With one-shot HSE06 on r2SCAN+rVV10 orbitals and geometries, we obtain for a freestanding (111)-oriented monoclinic ZrO₂ (P21/c) thin film with a thickness of 5 cation layers (clean surface, 2×1 supercell) (remark: not checked against measurements; the k-mesh can miss a band edge) an ionisation energy (mean of both faces) of 7.86 eV, an electron affinity (mean of both faces) of 2.43 eV and a calculated band gap (counting any surface states) of 5.42 eV.
Calculations on the reaction Pt(acac)* → Pt(CH3C(O)CHC(CH2)O)* + H* on Si-terminated PtSi(011) (axes b < a < c) (acac: acetylacetonate) with harmonic transition-state theory on r2SCAN+rVV10//rev-vdW-DF2 (remark: the same calculation in rev-vdW-DF2 missed its lab check on barriers; the barrier may be too low, as DFT didn't follow the whole path) yield a log10 of the forward rate constant in s⁻¹ (200 °C) of 2.8, a log10 of the forward rate constant in s⁻¹ (300 °C) of 4.5, a log10 of the forward rate constant in s⁻¹ (400 °C) of 5.7 and a log10 of the backward rate constant in s⁻¹ (300 °C, per site at unit coverages) of 1.6.
Calculations on H in an interstitial position next to a Si-site vacancy (Hᵢ–V_Si) in zincblende GeSi (chemically ordered alloy, defect charge -1, point group C_3v) with HSE06 at r2SCAN's lattice (remark: the ground state's spin is unsure; another spin is lower in r2SCAN) yield a bond length H-Ge (at the defect, 64-site cell, one k-point) of 1.539 Å.
Calculations on Zn and Zr co-doped wurtzite GaN (12.5% and 12.5% of cation sites, respectively) (zero stress, one Ga₃₆Zn₆Zr₆N₄₈ special quasirandom structure (SQS), single-domain) with r2SCAN+rVV10 (remark: not checked against measurements) yield an elastic constant C11 of 309 GPa, an elastic constant C12 of 140 GPa, an elastic constant C13 of 115 GPa, an elastic constant C33 of 283 GPa and an elastic constant C44 of 80 GPa.
Calculations on an O atom (bonded to 2 Al at 1.70 to 1.73 Å with an angle of 151°; 1.2 Å into the amorphous Al2O3 from the SiO2/Al2O3 interface nearest the channel's upper face) in a stack of Al2O3/SiO2 on Si(001) with PBEsol ΔSCF on HSE06 geometries (remark: atoms' shifts narrowly missed their lab check; one small model of the interface; a final state kept from drawing electrons into an empty level; includes this model's interface dipole) yield a core-level O 1s binding-energy shift (relative to the mean line inside the amorphous SiO2 on the channel's upper face) of -0.86 eV, an initial-state part of the O 1s shift (relative to the mean line inside the amorphous SiO2 on the channel's upper face) of -0.43 eV and a final-state (screening) part of the O 1s shift (relative to the mean line inside the amorphous SiO2 on the channel's upper face) of -0.43 eV.
With HSE06, we obtain for oxygen vacancy (V_O) close to the interface between amorphous Hf₀.₅Zr₀.₅O₂ and amorphous SiO₂ (d = 3.1 Å from interface 1 into a-SiO₂, local coordination 2 × Si) (remark: one site in one model) a net spin moment (charge state +2) of 0.00 μB and a shortest distance across the vacancy, Si-Si (charge state +2) of 3.91 Å.
Calculations on H migration by the interstitial mechanism in HfC (Fm-3m) with r2SCAN (remark: not checked against measurements) yield a migration barrier for diffusion in three dimensions (without zero-point energy) of 0.72 eV and a migration barrier for diffusion in three dimensions (with zero-point energy) of 0.56 eV.
Calculations on the reaction [C6H5S]* + HfCl4 → Cl* + [C6H5S]HfCl3 at a full inhibitor layer of benzenethiol (bound by PhSH + OH* → C6H5S* + H2O; 4.2 per nm²) on amorphous HfO2 with 6.7 OH per nm² (1.19 nm² cell, gas at 10 Pa) with transition-state theory on rev-vdW-DF2//r2SCAN+rVV10 (remark: not checked against measurements; in the adsorbed product the ligand only bridges to the surface; one patch of a glass that a learned potential made; other bonds change too; with estimated vibrations) yield a log10 of the net rate per site in s⁻¹, ignoring competing reactions (150 °C) of -6.4, a log10 of the net rate per site in s⁻¹, ignoring competing reactions (250 °C) of -5.4 and a log10 of the net rate per site in s⁻¹, ignoring competing reactions (350 °C) of -4.7.
Calculations on an O atom (bonded to 3 Ga at 1.86 to 1.92 Å) (the 3rd highest in coupling of 3 such) in Ga-Zn-O in the amorphous phase (Ga:Zn at. ratio 5:1) (defect-free, melt-quenched sample 2) with LAK on r2SCAN geometries (remark: such values missed their lab check; a learned potential made the glass) yield a quadrupole coupling C_Q of ¹⁷O of 4.73 MHz.
With ωB97M-V//ωB97X-D3(BJ), we obtain for the gas-phase dissociation P(OMe)2⁺ → P(OMe) + OCH3⁺ (rearranged) (remark: not checked against measurements) a dissociation energy at 0 K of 4.44 eV.
Calculations on aqueous [Cu(NH2OH)2(H2O)4]²⁺ (octahedral, doublet, ligand bound by 1 O on N and 1 amine N, protonated at O on N and amine N; ligand, in any protonation state: hydroxylamine) with ωB97M-V/SMD//B3LYP-D4 with no outer waters yield a HOMO energy of -10.408 eV, a LUMO energy (may be a diffuse state) of -0.716 eV, a continuum solvation energy of -885.6 kJ/mol and a dipole moment (about the center of mass) of 9.53 D.
Calculations on the first transition state in the aqueous cleavage of the Si-F bond of Si(SiH3)3-F (a cluster model of silicon after a halogen's etch) by NH3 (3 further explicit waters, etchant at 1 mol/L, associative path; at this point: Si-N forms) with B3LYP-D4/C-PCM yield a Si-F distance (bond to the leaving group) of 1.665 Å, a magnitude of the imaginary frequency of 39 cm-1, a Si-N distance (forming bond) of 3.420 Å and an angle between the forming bond and the bond to the leaving group of 166 degrees.
With r2SCAN, we obtain for an In atom (bonded to 6 O at 2.05 to 2.33 Å) in amorphous In-Ga-Zn-O (In:Ga:Zn = 1:1:2) (defect-free, melt-quenched sample 4) (remark: such values missed their lab check, which had only other elements; a learned potential made the glass) a quadrupole coupling C_Q of ¹¹⁵In of -279 MHz and a field-gradient asymmetry η of 0.48.
Calculations on the reaction Ni(iPr-amd)2* → Ni(CH3CH(CH3)NC(CH2)NCH(CH3)CH3)(iPr-amd)* + H* on Ni/Si-terminated NiSi(111) (iPr-amd: N,N'-diisopropylacetamidinate) with r2SCAN+rVV10//rev-vdW-DF2 (remark: the same calculation in rev-vdW-DF2 missed its lab check) yield an activation barrier from the adsorbed reactant of 1.20 eV and an energy of the transition state relative to the gas-phase reactant of -2.68 eV.
Calculations on an In atom (bonded to 6 O at 2.11 to 2.34 Å) in amorphous In-Ga oxide (In:Ga = 2:1) (defect-free, quenched sample 1) with r2SCAN with semicore states (remark: such values missed their lab check, which had only other elements; a learned potential made the glass) yield a quadrupole coupling C_Q of ¹¹⁵In of -98 MHz.
Calculations on the gas-phase DEA channel SiH₃SiH + e⁻ → SiH⁻ + SiH₃ with B2GP-PLYP-D3(BJ)//ωB97X-D3(BJ) (remark: not checked against measurements) yield a thermochemical threshold energy at 0 K of 1.42 eV.
Calculations on an extra N atom in amorphous MoN (mean over cells, no tunneling) with PBEsol + harmonic transition-state theory on rescaled r2SCAN geometries and vibrations (remark: not checked against measurements; the glass itself settled at a saddle, which makes this unsure; a most stable site has a host atom moved to another place, and a lower one may have been missed; one hop may have a higher saddle; the chain of hops may not join up in DFT; leaves out a cell with no converged saddle; exchange with the host's own atoms wasn't searched, and may be easier; for H in metallic glasses such barriers are mostly above the measured ones; a learned potential made the glass; may be off by several orders of magnitude) yield a log10 of the diffusivity in m²/s (25 °C) of -51.2, a log10 of the diffusivity in m²/s (100 °C) of -42.3 and a log10 of the diffusivity in m²/s (400 °C) of -26.4.
Calculations on aqueous-phase Si-N cleavage by HF + H₃PO₄ in SiF₃-NHSiH₃ (SiN cluster model) (reactants plus 3 explicit H2O, preformed etchant complex conc. 1 M, associative mechanism) with ωB97M-V/SMD//B3LYP-D4 (remark: this method missed its lab check; rough, as its top isn't a saddle; ωB97M-V's Si-N barriers are far below those from measured etch rates) yield a Gibbs energy barrier at 25 °C (largest rise from the reactants or any minimum reached first, even off the path) of 54.6 kJ/mol and a log10 of the Eyring rate per bond in s⁻¹ (25 °C, 1 mol/L of preassociated etchant) of 3.2.
With HSE06 ΔSCF on r2SCAN+rVV10 geometries, we obtain for an O atom (in C2H7HfO3; bonded to H and Hf; accepting an H bond from O) of the adsorbed product of the step O-Hf(OMe)3* + H2O → O-Hf(OH)(OMe)2* + MeOH (earlier: Hf(OMe)4 monomer binds at O-H and loses OMe as MeOH) on α-cristobalite SiO₂(101) surface with 4.9 single silanol groups per nm² (0.61 nm⁻² coverage) (remark: not checked against measurements; the product may have lower forms) a core-level O 1s binding-energy shift (relative to O bonded to 2 H in gaseous H2O) of -2.23 eV.
With RPBE//rev-vdW-DF2, we obtain for cyclo[C(CHCH3)CHCHCHCH] adsorbed on Ir(111) precovered with 5.8 O per nm² (in-plane cell area 1.03 nm²) (remark: the same calculation in rev-vdW-DF2 missed its lab check on clean surfaces) an adsorption energy (negative if bound) of -0.95 eV and a change in adsorption energy from the clean surface (positive if weaker) of 0.72 eV.
With r2SCAN, we obtain for Rh₅Y (P6/mmm, hexagonal) (remark: not checked against measurements; the lattice has imaginary phonons at 295 K in one or more functionals) a Fermi surface area summed over both spins of 42.3 Å⁻², a mean Fermi velocity of 4.41 ×10⁵ m/s and a density of states at the Fermi level of 1.17 states/(eV atom).
Calculations on S substituting for Si at the coincidence interface of tetragonal WSi2(110) with N-terminated TiN(111) (one solute atom per 0.71 nm², matched at 4:9 surface cells, rotated by 0.2°, TiN strained by 1.2% and 0.4%) with r2SCAN (remark: this method missed its lab check; an idealized interface, with no sites tried inside the TiN; the fracture surfaces are metastable) yield a Rice-Wang change in the work of separation per solute atom (negative if embrittling) (solute on the WSi2 fracture surface) of -2.64 eV and a change in the work of separation per area (solute on the WSi2 fracture surface) of -0.60 J/m².
Calculations on CH₃NH₂(ads) → CH₃(ads) + NH₂(ads) on hexagonal MoSi₂(101̄1) (Si termination) with harmonic transition-state theory on optB88-vdW//rev-vdW-DF2 (remark: the same calculation in rev-vdW-DF2 missed its lab check on barriers) yield a log10 of the forward rate constant in s⁻¹ (200 °C) of -8.0, a log10 of the forward rate constant in s⁻¹ (300 °C) of -4.3, a log10 of the forward rate constant in s⁻¹ (400 °C) of -1.8, a log10 of the backward rate constant in s⁻¹ (300 °C, per site at unit coverages) of -14.4 and a log10 of the reaction probability per collision from the gas (300 °C) of -11.0.
Calculations on a surface Mo atom (bonded to H and 10 Mo, and to N of the adsorbate; 0.1 Å above the adsorbate-free surface's top heavy atom) beside the adsorbed product of the step N2H4 → NHNH2* + H* (N2H4 dissociates at a bond to H) on Mo(110) (clean surface) (0.89 nm⁻² coverage) with PBEsol ΔSCF on r2SCAN+rVV10 geometries (remark: the product may have lower forms) yield a core-level Mo 3d5/2 binding energy (from the Fermi level, calibrated to one measured line) of 227.85 eV and a core-level Mo 3d5/2 binding-energy shift (relative to the substrate's own line) of -0.04 eV.